Computed values

compound & space group & functional & modulus of rigidity [GPa] & modulus of elasticity [GPa] & Poisson coefficient & crystal density [g cm⁻³] & bulk modulus [GPa] & universal anisotropy index A^U & lab value \\
\hline
La2Mg3Ag2 & C2/m & r2SCAN & 20.1 & 52.8 & 0.32 & 5.22 & 47.9 & 0.53 & - \\
Cl$_3$MoO & P2$_1$/c, No. 14 & r2SCAN+U+rVV10 & 7.1 & 18.5 & 0.29 & 3.17 & 14.0 & 2.3 & density = 3.151 g/cm³ (monoclinic, single crystal, X-ray density, X-ray diffraction) \\